Calculated properties

wet-etch step in which HF and H3O⁺ in water jointly break the Zr-O bond of the ZrO2 cluster model Zr(OH)2F-OZr(OH)3, 3 extra explicit H2O, [preassociated etchant] = 1 M, via initial coordination of the entering group to the metal / ωB97M-V/C-PCM//B3LYP-D4 (remark: this method missed its lab check; in ωB97M-V/SMD it lies below a neighboring minimum, so is no barrier from that side; includes the metal's uptake of water; the metal may hold too few waters; forms with a further bridge, which can be much lower, were left out) / ΔG(separated reactants → TS3) at 25 °C with 2 H transfers in TS3 -163.4 kJ/mol
AlMe3/Si(111):H with one H on every top Si atom, molecular adsorbate, areal density 0.87 nm⁻² / r2SCAN+rVV10 / shortest Al-H bond length between adsorbate and surface 2.08 Å
monoclinic hafnium(IV) oxide (space group No. 14), Hf self-interstitial, spin state with total moment 0 μB for defect charge +4 and 1 μB for defect charge +3 / HSE06 (remark: an unsure charge correction; such barriers missed their lab check, and real ones can be far lower) / Marcus barrier height for electron trapping at the defect with charge +4 0.79 eV
amorphous InGaZnO4 with 6.9 OH per nm², C atom (in C2H5Zn; bonded to 2 H, C and Zn) of the adsorbed product of the step O-H* + ZnEt2 → O-ZnEt* + C2H6, coverage 0.86 per nm² / PBEsol ΔSCF on r2SCAN+rVV10 geometries (remark: not checked against measurements; one small patch, and a learned potential made the glass; the surface is metastable, as it has a lower form; the product may have lower forms) / core-level C 1s binding-energy shift (relative to C bonded to 2 H, C and Zn in gaseous ZnEt2) -0.84 eV